Simulation summary

LaGeO2N (C2/c, monoclinic) by HSE06 -> calculated minimum direct band gap 4.65 eV, calculated band gap in the presence of spin-orbit coupling 4.61 eV
MgS5Br4 (P1, triclinic) by HSE06 -> calculated minimum direct band gap 2.90 eV
scandium sesquiselenide (Fddd, orthorhombic) by HSE06 -> calculated minimum direct band gap 1.39 eV, calculated band gap in the presence of spin-orbit coupling 1.22 eV [experiment: band gap = 2.13 eV]
Na2SrO2 (P-3m1, trigonal) by HSE06 -> calculated minimum direct band gap 4.30 eV
macedonite (lead(II) titanate) by HSE06 -> calculated minimum direct band gap 3.56 eV
NaBa4Lu3H6O6 (Cmmm, orthorhombic) by r2SCAN -> calculated minimum direct band gap 3.21 eV
zinc(II) bromide (R-3m, rhombohedral) by HSE06 -> calculated minimum direct band gap 4.62 eV
Nb9O21(PO4) (C2, monoclinic) by HSE06 -> calculated minimum direct band gap 3.89 eV, calculated band gap in the presence of spin-orbit coupling 3.70 eV
CuTiVS4 (Pmma, orthorhombic) by HSE06 -> calculated minimum direct band gap 0.32 eV
LiAgIn2S4 (I-4) by r2SCAN -> calculated minimum direct band gap 1.75 eV
AcGaN2 (Pmmn) by r2SCAN -> calculated minimum direct band gap 1.33 eV
Li2VS2 (P-3m1) by HSE06 -> calculated minimum direct band gap 3.77 eV
wurtzite magnesium selenide by HSE06 -> calculated minimum direct band gap 3.66 eV, calculated band gap in the presence of spin-orbit coupling 3.54 eV [experiment: MgSe (zinc blende, F-43m): band gap = 4.05 eV (300 K)]
delafossite CuInO2 (R-3m) by HSE06 -> calculated minimum direct band gap 2.65 eV, calculated band gap in the presence of spin-orbit coupling 1.70 eV, density ρ 6.37 g/cc, decomposition energy (negative if stable) -9 meV atom⁻¹
Li2LaGaO4 (I-42m, tetragonal) by r2SCAN0 -> calculated minimum direct band gap 7.27 eV, density ρ 5.23 g/cc, decomposition energy (negative if stable) 8 meV atom⁻¹
Na2BaCuAlSi3 (Pmn21) by r2SCANh -> calculated minimum direct band gap 0.82 eV, calculated band gap in the presence of spin-orbit coupling 0.77 eV, density ρ 3.08 g/cc, decomposition energy (negative if stable) 75 meV atom⁻¹